Calculated properties

Sn₂AlLa (space group P4/mmm); r2SCAN meta-GGA (remark: metallic, and in good metals electrons carry most of the heat); B/G 1.81; longitudinal speed of sound 4.03 km/s; transverse speed of sound 2.28 km/s; average sound velocity 2.53 km/s; T_Debye 255 K; theoretical minimum κL 0.55 W m-1 K-1
Ni₃Te₂Se₄ (space group C2/m); r2SCAN meta-GGA (remark: metallic, and in good metals electrons carry most of the heat); B/G 1.76; longitudinal speed of sound 4.27 km/s; transverse speed of sound 2.43 km/s; average sound velocity 2.70 km/s; T_Debye 298 K; theoretical minimum κL 0.70 W m-1 K-1